First-principles data

[r2SCAN+rVV10] monoclinic (P21/c) ZrO2 with Y on 6.25% of the cation sites, compensating vacancies on 1.56% of the O sites and uncompensated vacancies on 1.56% of the O sites, stress-free, one quasi-random Zr30Y2O62 cell: mean Born effective charge of Y = 3.96 e, mean Born effective charge of Zr = 5.21 e, mean Born effective charge of O = -2.65 e
[TASK] O vacancy with added H near the interface of orthorhombic Hf0.5Zr0.5O2(100) on amorphous SiO2, 0.7 Å deep in the o-phase Hf0.5Zr0.5O2, relative to interface 1 (remark: one site in one model; one charge is only metastable; the same calculation in HSE06 missed its lab check): transition level above valence band of orthorhombic Hf0.5Zr0.5O2 (0/-1) = 5.23 eV
[a mean-field microkinetic model on RPBE//rev-vdW-DF2 (worse than guessing on published processes)] three-pulse thermal ALD process for Al3Ti with TiF4 first, Al(CH3)3 second and H2 third on Al-terminated Al3Ti(110), doses: 10 Pa for 2 s then 100 Pa for 10 s then 100 Pa for 10 s, with 5 s purges (remark: this model missed its lab check; saturation is unsure, as dense layers rebuild the surface; etching, with solid TiC favoured; that may be false, as this functional puts deposition too far uphill; the co-reactant alone keeps depositing its own metal; etching may be this functional's error): net Al growth per cycle (300 °C) = -2.6 atoms/nm², net Ti growth per cycle (300 °C) = -0.87 atoms/nm²
[PBE0-D3(BJ)] the gas-phase reaction Ti(OMe)3(OtBu) → Ti(OH)(OMe)3 + Me2C=CH2: magnitude of the transition state's imaginary frequency = 940 cm-1, C-H distance in the transition state (breaking bond) = 1.190 Å, O-C distance in the transition state (breaking bond) = 2.376 Å, O-H distance in the transition state (forming bond) = 1.572 Å
[ωB97M-V//ωB97X-D3(BJ)] dipolar dissociation (DD) channel e⁻ + CuClBr → Br⁻ + [CuCl]⁺ + e⁻ (gas phase) (remark: not checked against measurements): thermochemical threshold energy at 0 K = 8.80 eV
[ωB97M-V//r2SCAN+rVV10] GaMe adsorbed on α-cristobalite SiO2(101) with 4.9 single silanols per nm², 0.61 intact molecules per nm² (remark: the same calculation in r2SCAN+rVV10 missed its lab check; at best metastable, as a reacted form is lower in r2SCAN+rVV10): adsorption energy (negative if bound) = -0.64 eV
[HSE06 ΔSCF on r2SCAN geometries] amorphous-phase InGaZnO4, Zn atom (neighbours O at 2.00, 2.02, 2.03 and 2.44 Å; H at 1.59 Å; nearest metal Zn at 2.85 Å; 1.59 Å from the defect) at interstitial H (charge -1; as H on metal; nearest metals Zn at 1.6 Å, In at 2.1 Å, Zn at 2.8 Å, In at 3.0 Å and Ga at 3.3 Å) (remark: not checked against measurements; a learned potential made the glass; usually not the lowest form at this charge; without the cell's charged background, about 0.2 eV higher per unit of positive charge): core-level Zn 2p binding-energy shift (relative to its element's mean in the defect-free film) = 0.04 eV
[RPBE//rev-vdW-DF2] adsorbed Si(CH3)2(OC(CH3)(CHC(CH3)(O))) on nickel (111) (remark: the same calculation in rev-vdW-DF2 missed its lab check): formation energy (against CH4(g), H2O(g), SiH4(g) and H2(g)) = 6.96 eV